Simulation summary

crystal	symmetry	functional	density of states at the Fermi energy [per eV per atom]
tetragonal Ni9TiSc2	P4/mmm	DFT (r2SCAN)	0.68
cubic CdPdGd4	F-43m	DFT (r2SCAN)	0.77
tetragonal BiTi8	I4/mmm	DFT (r2SCAN)	1.02
monoclinic Mn4LaGe6	Cm	DFT (r2SCAN)	0.35
MoRh4Pt4	I4/mmm	DFT (r2SCAN)	0.93
CsEuMgTe3	Cmcm	r2SCAN+rVV10	0.46
orthorhombic Al4AgBa3	Pmmn	DFT (r2SCAN)	0.35
monoclinic FeTb2Si2	C2/m	DFT (r2SCAN)	0.45
Zr3Pt3ZnIn2	Amm2	DFT (r2SCAN)	0.32
monoclinic GaAuV6	C2/m	DFT (r2SCAN)	0.76
monoclinic Y5Te7	C2/m	r2SCAN+rVV10	0.23
MgPdCuAg	F-43m	DFT (r2SCAN)	0.32
monoclinic MnCe2Li3S6	C2/m	DFT (r2SCAN)	0.83
rhombohedral AlCu2NiSc4	R-3m	DFT (r2SCAN)	0.72
tetragonal ZnCo2Y5	I4/mcm	DFT (r2SCAN)	0.77
hexagonal Pb3Pt2NiY3	P-62m	DFT (r2SCAN)	0.42
tetragonal AlPd5Y	P4/mmm	DFT (r2SCAN)	0.28
Ti3Nb13	Amm2	DFT (r2SCAN)	1.50
Sr3Pd2Zn9	Immm	DFT (r2SCAN)	0.44
monoclinic AlAu6Ag3	P21/m	DFT (r2SCAN)	0.28
La6Sn2NF	Fm-3m	r2SCAN+rVV10	0.91
monoclinic Zn2Ag4Y3	C2/m	DFT (r2SCAN)	0.64
U2Ir2Sn	P4/mbm	DFT (r2SCAN)	1.35
monoclinic Sb3Te2S8	C2/m	r2SCAN+rVV10	0.16